Calculated properties

* solution-phase reaction HF + SiH₃(GeH₃) → GeH₂F(SiH₃) + H₂ (solvent: water), purely implicit solvation in pure water, undissociated molecules at 1 M: LC-ωPBE-D3(BJ)/SMD//B3LYP-D4 (remark: checked against only a few measurements; the continuum hydrates HF too weakly) Gibbs energy of reaction at 25 °C -20.6 kJ/mol
* aqueous-phase reaction of Y(OH)₂(OY(OH)₂(H₂O))(H₂O) with H₂O₂ to give Y(OH)₂(OOH)(H₂O) and Y(OH)₃(H₂O), purely implicit solvation in pure water, undissociated molecules at 1 M: DLPNO-CCSD(T)/CBS//B3LYP-D4 plus ωB97M-V/SMD solvation (remark: checked against only a few measurements) Gibbs energy of reaction at 25 °C 22.8 kJ/mol
* aqueous reaction CH3C(O)OOH + H10OSi5 (SMILES O[SiH]1[SiH2][SiH2][SiH2][SiH2]1) → CH3COOH + H10O2Si5 (SMILES O[SiH]1O[SiH2][SiH2][SiH2][SiH2]1), purely implicit solvation in pure water, undissociated molecules at 1 M: ωB97M-V/SMD//B3LYP-D4 (remark: checked against only a few measurements) Gibbs energy of reaction at 25 °C -528.2 kJ/mol, electronic energy of reaction -538.9 kJ/mol
* solution-phase reaction H₂O₂ + GeHF(SiH₃)₂ → H₂O + GeHF(SiH₃)(OSiH₃) (solvent: water), purely implicit solvation in pure water, undissociated molecules at 1 M: PBE0-D3(BJ)/SMD//B3LYP-D4 (remark: checked against only a few measurements) Gibbs energy of reaction at 25 °C -422.8 kJ/mol
* aqueous reaction HF + Si(OH)3(OSi(OH)2(OSi(OH)3)) → Si(OH)4 + Si(OH)3(OSiF(OH)2), purely implicit solvation in pure water, undissociated molecules at 1 M: DLPNO-CCSD(T)/CBS//B3LYP-D4 plus ωB97M-V/SMD solvation (remark: checked against only a few measurements; the continuum hydrates HF too weakly) Gibbs energy of reaction at 25 °C -30.9 kJ/mol
* aqueous-phase reaction of Zn(OH)(OSn(OH)₃)(H₂O)₂ with H₂O to give Sn(OH)₄ and Zn(OH)₂(H₂O)₂, purely implicit solvation in pure water, undissociated molecules at 1 M: LC-ωPBE-D3(BJ)/SMD//B3LYP-D4 (remark: checked against only a few measurements) Gibbs energy of reaction at 25 °C -1.9 kJ/mol
* process HF + Si(OH)₃(OGa(OH)₂(H₂O)) → Si(OH)₄ + GaF(OH)₂(H₂O) in the aqueous phase, purely implicit solvation in pure water, undissociated molecules at 1 M: LC-ωPBE-D3(BJ)/SMD//B3LYP-D4 (remark: checked against only a few measurements; the continuum hydrates HF too weakly) Gibbs energy of reaction at 25 °C -29.7 kJ/mol
* solution-phase reaction HF + Ge(OH)₃(NHGeH₃) → GeH₃(NH₂) + GeF(OH)₃ (solvent: water), purely implicit solvation in pure water, undissociated molecules at 1 M: r²SCAN-D4/SMD//B3LYP-D4 (remark: checked against only a few measurements; the continuum hydrates HF too weakly) Gibbs energy of reaction at 25 °C -42.7 kJ/mol
* solution-phase reaction HBr + Ga(OH)₂(PH₂)(H₂O) → PH₃ + GaBr(OH)₂(H₂O) (solvent: water), purely implicit solvation in pure water, undissociated molecules at 1 M: ωB97M-V/C-PCM//B3LYP-D4 (remark: checked against only a few measurements) Gibbs energy of reaction at 25 °C -90.8 kJ/mol
* conversion of Si(NH₂)₃(N(CH₃)₂) and HF into CH₃(NHCH₃) and SiF(NH₂)₃ in water, purely implicit solvation in pure water, undissociated molecules at 1 M: PBE0-D3(BJ)/SMD//B3LYP-D4 (remark: checked against only a few measurements; the continuum hydrates HF too weakly) Gibbs energy of reaction at 25 °C -110.3 kJ/mol
* solution-phase reaction H₂O₂ + GeH(SiH₃)₃ → H₂O + Ge(OH)(SiH₃)₃ (solvent: water), purely implicit solvation in pure water, undissociated molecules at 1 M: r²SCAN-D4/SMD//B3LYP-D4 (remark: checked against only a few measurements) Gibbs energy of reaction at 25 °C -337.1 kJ/mol
* solution-phase reaction H₂O + SiH(OSiH₃)₃ → Si(OH)(OSiH₃)₃ + H₂ (solvent: water), purely implicit solvation in pure water, undissociated molecules at 1 M: ωB97M-V/SMD//B3LYP-D4 (remark: checked against only a few measurements) Gibbs energy of reaction at 25 °C -85.3 kJ/mol, electronic energy of reaction -74.0 kJ/mol
* solution-phase reaction H₃PO₄ + Ti(OH)₃(NH₂) → NH₃ + Ti(OH)₃(OP(O)(OH)₂) with water as the solvent, purely implicit solvation in pure water, undissociated molecules at 1 M: ωB97M-V/SMD//B3LYP-D4 (remark: checked against only a few measurements) Gibbs energy of reaction at 25 °C -26.4 kJ/mol, electronic energy of reaction -26.5 kJ/mol
* solution-phase reaction HF + SiF₃(SiH₃) → SiF₄ + SiH₄ (solvent: water), purely implicit solvation in pure water, undissociated molecules at 1 M: PBE0-D3(BJ)/SMD//B3LYP-D4 (remark: checked against only a few measurements; the continuum hydrates HF too weakly) Gibbs energy of reaction at 25 °C -113.3 kJ/mol
* the aqueous reaction H2O + H14Si9 (SMILES [SiH2]1[SiH]2[SiH2][SiH]3[SiH2][SiH]1[SiH2][SiH]3[SiH2]2) → H16OSi9 (SMILES O[SiH]1[SiH2][SiH]2[SiH2][SiH]([SiH3])[SiH2][SiH]1[SiH2]2), undissociated molecules at 1 mol/L in pure water, no explicit solvent: DLPNO-CCSD(T)/CBS//B3LYP-D4 plus ωB97M-V/SMD solvation (remark: checked against only a few measurements) Gibbs energy of reaction at 25 °C -28.6 kJ/mol
* solution-phase reaction NH₃ + SiH₂(SiH₃)₂ → SiH₂(NH₂)(SiH₃) + SiH₄ (solvent: water), purely implicit solvation in pure water, undissociated molecules at 1 M: ωB97M-V/SMD//B3LYP-D4 (remark: checked against only a few measurements) Gibbs energy of reaction at 25 °C -33.5 kJ/mol, electronic energy of reaction -26.5 kJ/mol
* solution-phase reaction NH₂OH + Ge(OH)₃(OSiH₃) → Ge(OH)₃(ONH₂) + SiH₃(OH) (solvent: water), purely implicit solvation in pure water, undissociated molecules at 1 M: ωB97M-V/C-PCM//B3LYP-D4 (remark: checked against only a few measurements) Gibbs energy of reaction at 25 °C 16.1 kJ/mol
* solution-phase reaction CH₃C(O)OOH + SiH₂(OH)(SiH₃) → CH₃COOH + SiH₂(OH)(OSiH₃) (solvent: water), purely implicit solvation in pure water, undissociated molecules at 1 M: ωB97M-V/C-PCM//B3LYP-D4 (remark: checked against only a few measurements) Gibbs energy of reaction at 25 °C -540.6 kJ/mol
* process H₂O₂ + Zr(OH)₃(OHf(OH)₃) → Hf(OH)₃(OOH) + Zr(OH)₄ in the aqueous phase, purely implicit solvation in pure water, undissociated molecules at 1 M: ωB97M-V/C-PCM//B3LYP-D4 (remark: checked against only a few measurements) Gibbs energy of reaction at 25 °C -4.4 kJ/mol
* solution-phase reaction SiF₂(SiH₃)₂ + H₂O₂ → SiF₂(OOH)(SiH₃) + SiH₄ (solvent: water), purely implicit solvation in pure water, undissociated molecules at 1 M: r²SCAN-D4/SMD//B3LYP-D4 (remark: checked against only a few measurements) Gibbs energy of reaction at 25 °C -96.9 kJ/mol
* conversion of SiF₂(OSiH₃)₂ and H₂SO₄ to SiF₂(OSiH₃)(OS(O)₂(OH)) and SiH₃(OH) in aqueous medium, purely implicit solvation in pure water, undissociated molecules at 1 M: LC-ωPBE-D3(BJ)/SMD//B3LYP-D4 (remark: checked against only a few measurements) Gibbs energy of reaction at 25 °C 42.6 kJ/mol
* the aqueous reaction H2O + Si(OH)(GeH3)3 → Si(OH)2(GeH3)2 + GeH4, undissociated molecules at 1 mol/L in pure water, no explicit solvent: r²SCAN-D4/SMD//B3LYP-D4 (remark: checked against only a few measurements) Gibbs energy of reaction at 25 °C -81.2 kJ/mol
* solution-phase reaction HF + GeH(OH)₂(SiH₃) → GeHF(OH)₂ + SiH₄ (solvent: water), purely implicit solvation in pure water, undissociated molecules at 1 M: LC-ωPBE-D3(BJ)/SMD//B3LYP-D4 (remark: checked against only a few measurements; the continuum hydrates HF too weakly) Gibbs energy of reaction at 25 °C -62.8 kJ/mol
* process H₂O + Si(OH)₃(OBF(OH)) → BF(OH)₂ + Si(OH)₄ in the aqueous phase, purely implicit solvation in pure water, undissociated molecules at 1 M: DLPNO-CCSD(T)/CBS//B3LYP-D4 plus ωB97M-V/SMD solvation (remark: checked against only a few measurements) Gibbs energy of reaction at 25 °C -9.3 kJ/mol